First-principles data

## Ga<sub>2</sub>O<sub>3</sub> in the amorphous state, O atom (bonded to 3 Ga; 2.58 Å from the defect) at interstitial H (charge -1; as H on metal; nearest metals Ga at 1.6 Å, Ga at 2.1 Å, Ga at 2.8 Å, Ga at 2.8 Å and Ga at 3.5 Å)
r²SCAN results
remark: not checked against measurements; a learned potential made the glass; usually not the lowest form at this charge; without the cell's charged background, about 0.2 eV higher per unit of positive charge; with the core hole its sign may differ
initial-state O 1s core-level binding energy shift relative to the O average in the defect-free film: -0.23 eV
initial-state contribution to the O 1s binding energy shift, referenced to the same atom with no defect present: -0.24 eV

## reduced-density amorphous InGaZnO<sub>4</sub> (ρ = 5.53 g cm⁻³), O atom (neighbours Ga at 1.89 Å (which has 5 O), Zn at 1.94 Å (4 O), Zn at 1.95 Å (4 O); 2.92 Å from the defect) at interstitial H (charge -1; as H on metal; nearest metals Zn at 1.6 Å, Zn at 1.7 Å, In at 2.3 Å, Ga at 3.3 Å and Zn at 3.5 Å)
r²SCAN results
remark: not checked against measurements; a learned potential made the glass; usually not the lowest form at this charge; without the cell's charged background, about 0.2 eV higher per unit of positive charge; with the core hole its sign may differ
initial-state O 1s core-level binding energy shift relative to the O average in the defect-free film: -0.22 eV
initial-state contribution to the O 1s binding energy shift, referenced to the same atom with no defect present: -0.58 eV

## amorphous In-Ga-Zn-O (In:Ga:Zn = 2:1:3), O atom (bonded to 2 In and 2 Zn; 2.92 Å from the defect) at an O vacancy holding one H (charge +1; as H on metal; the missing O was bonded to 2 In and 2 Zn; nearest metals In at 1.9 Å, Zn at 1.9 Å, In at 2.4 Å, Zn at 2.4 Å and Zn at 3.7 Å)
r²SCAN results
remark: not checked against measurements; a learned potential made the glass; without the cell's charged background, about 0.2 eV higher per unit of positive charge; with the core hole its sign may differ
initial-state O 1s core-level binding energy shift relative to the O average in the defect-free film: 0.13 eV
initial-state contribution to the O 1s binding energy shift, referenced to the same atom with no defect present: 0.20 eV

## non-crystalline In-Zn oxide of metal composition In:Zn = 5:1, O atom (bonded to 3 In; 3.28 Å from the defect) at interstitial H (charge +1; as a hydroxyl; nearest metals In at 2.6 Å, In at 2.7 Å, In at 2.7 Å, In at 2.8 Å and In at 3.0 Å)
r²SCAN results
remark: not checked against measurements; a learned potential made the glass; without the cell's charged background, about 0.2 eV higher per unit of positive charge; with the core hole its sign may differ
initial-state O 1s core-level binding energy shift relative to the O average in the defect-free film: 0.03 eV
initial-state contribution to the O 1s binding energy shift, referenced to the same atom with no defect present: 0.09 eV

## amorphous In-Ga-Zn-O (In:Ga:Zn = 2:3:1), O atom (bonded to 2 Ga; 3.45 Å from the defect) at an O vacancy holding one H (charge -1; as H on metal; the missing O was bonded to 1 In, 2 Ga and 1 Zn; nearest metals Zn at 1.5 Å, Ga at 1.8 Å, Ga at 2.1 Å, Zn at 2.6 Å and In at 3.6 Å)
r²SCAN results
remark: not checked against measurements; a learned potential made the glass; metals trap two of the electrons, and in HSE06 such forms are almost never as stable as charge +1; without the cell's charged background, about 0.2 eV higher per unit of positive charge; with the core hole its sign may differ
initial-state O 1s core-level binding energy shift relative to the O average in the defect-free film: -0.59 eV
initial-state contribution to the O 1s binding energy shift, referenced to the same atom with no defect present: 0.13 eV

## amorphous In-Ga-Zn oxide (In:Ga:Zn = 1:3:2), O atom (bonded to 1 In, 2 Ga and 1 Zn; 3.38 Å from the defect) at interstitial H (charge -1; as a hydroxyl; nearest metals Ga at 2.4 Å, Zn at 2.7 Å, Ga at 2.9 Å, In at 3.1 Å and In at 3.2 Å)
r²SCAN results
remark: not checked against measurements; a learned potential made the glass; metals trap two of the electrons, and in HSE06 such forms are almost never as stable as charge +1; includes a lasting rearrangement of the glass; without the cell's charged background, about 0.2 eV higher per unit of positive charge; with the core hole its sign may differ
initial-state O 1s core-level binding energy shift relative to the O average in the defect-free film: -0.20 eV
initial-state contribution to the O 1s binding energy shift, referenced to the same atom with no defect present: 0.07 eV

## non-crystalline Ga-Zn oxide of metal composition Ga:Zn = 5:1, O atom (bonded to 3 Ga; to 4 Ga without the defect; 3.36 Å from the defect) at interstitial H (charge +1; as a hydroxyl; nearest metals Ga at 2.3 Å, Ga at 2.4 Å, Ga at 2.5 Å, Ga at 2.5 Å and Ga at 3.1 Å)
r²SCAN results
remark: not checked against measurements; a learned potential made the glass; without the cell's charged background, about 0.2 eV higher per unit of positive charge; with the core hole its sign may differ
initial-state O 1s core-level binding energy shift relative to the O average in the defect-free film: -0.55 eV
initial-state contribution to the O 1s binding energy shift, referenced to the same atom with no defect present: -0.82 eV

## amorphous In-Ga-Zn-O (In:Ga:Zn = 1:2:1), O atom (bonded to 1 In and 2 Ga; 2.78 Å from the defect) at an O vacancy (charge +2; the missing O was bonded to 2 Ga and 1 Zn; nearest metals Zn at 2.2 Å, Ga at 2.3 Å, Ga at 2.3 Å, Ga at 3.0 Å and Ga at 3.2 Å)
r²SCAN results
remark: not checked against measurements; a learned potential made the glass; without the cell's charged background, about 0.2 eV higher per unit of positive charge; with the core hole its sign may differ
initial-state O 1s core-level binding energy shift relative to the O average in the defect-free film: 0.13 eV
initial-state contribution to the O 1s binding energy shift, referenced to the same atom with no defect present: 0.33 eV

## amorphous In-Ga-Zn oxide (In:Ga:Zn = 4:2:3), O atom (bonded to 1 In and 2 Ga; 3.16 Å from the defect) at an O vacancy holding two H (charge 0; as two H on metals; the missing O was bonded to 2 In and 2 Ga; nearest metals Ga at 1.7 Å, Ga at 2.2 Å, In at 2.4 Å, In at 2.4 Å and Zn at 3.6 Å)
r²SCAN results
remark: not checked against measurements; a learned potential made the glass; with the core hole its sign may differ
initial-state O 1s core-level binding energy shift relative to the O average in the defect-free film: 0.65 eV
initial-state contribution to the O 1s binding energy shift, referenced to the same atom with no defect present: 0.15 eV

## amorphous In-Ga-Zn-O (In:Ga:Zn = 10:1:1), O atom (bonded to 3 In and 1 Zn; 3.31 Å from the defect) at an O vacancy (charge +2; the missing O was bonded to 4 In; nearest metals In at 2.1 Å, In at 2.4 Å, In at 2.6 Å, In at 2.6 Å and Zn at 3.4 Å)
r²SCAN results
remark: not checked against measurements; a learned potential made the glass; without the cell's charged background, about 0.2 eV higher per unit of positive charge; with the core hole its sign may differ
initial-state O 1s core-level binding energy shift relative to the O average in the defect-free film: 0.46 eV
initial-state contribution to the O 1s binding energy shift, referenced to the same atom with no defect present: -0.07 eV

## amorphous In-Ga-Zn oxide (In:Ga:Zn = 1:3:6), O atom (bonded to 1 Ga and 2 Zn; 1.73 Å from the defect) at interstitial H (charge +1; as a hydroxyl; nearest metals Zn at 2.4 Å, Zn at 2.5 Å, Zn at 2.7 Å, Ga at 2.9 Å and In at 2.9 Å)
r²SCAN results
remark: not checked against measurements; a learned potential made the glass; without the cell's charged background, about 0.2 eV higher per unit of positive charge; with the core hole its sign may differ
initial-state O 1s core-level binding energy shift relative to the O average in the defect-free film: -0.24 eV
initial-state contribution to the O 1s binding energy shift, referenced to the same atom with no defect present: 0.48 eV

## amorphous In-Ga-Zn-O (In:Ga:Zn = 2:1:1), O atom (bonded to 3 In and 1 Zn; 3.09 Å from the defect) at interstitial H (charge -1; as H on metal; nearest metals In at 1.7 Å, Zn at 2.3 Å, Ga at 3.0 Å, In at 3.4 Å and In at 3.4 Å)
r²SCAN results
remark: not checked against measurements; a learned potential made the glass; usually not the lowest form at this charge; without the cell's charged background, about 0.2 eV higher per unit of positive charge; with the core hole its sign may differ
initial-state O 1s core-level binding energy shift relative to the O average in the defect-free film: -0.10 eV
initial-state contribution to the O 1s binding energy shift, referenced to the same atom with no defect present: -0.37 eV